First-principles data

1. TiSiO4 (P2), -3.6% uniaxial strain along [010]: SCAN electron effective mass m* 1.96 mₑ
2. TiSn2S3Se3, 2D form: HSEsol theoretical min. direct gap 1.312 eV
3. PtPdSi2 (Pmn2_1): DFT-PBE average volume per atom 15.2 Å³ per atom
4. TiSnS4, 2D form: DFT-PBEsol (remark: doubtful) work function 6.29 eV
5. TiNbAl2 (Fm-3m): optB88-vdW average volume per atom 16.5 Å³ per atom
6. Ba2TiSnO6 (Pmm2), under biaxial strain of -0.5% in the (010) plane: DFT-PBEsol average volume per atom 13.3 Å³ per atom
7. AlTaN2O (C2/m): DFT-PBEsol hole effective mass (harmonic mean over directions) 0.804 mₑ
8. hexagonal Na3Sb, under biaxial strain of +1.2% in the (11-20) plane: DFT-PBEsol strain energy per atom 0.553 meV atom⁻¹, direction-averaged in-plane stress σ_ip (positive for tension) 0.527 GPa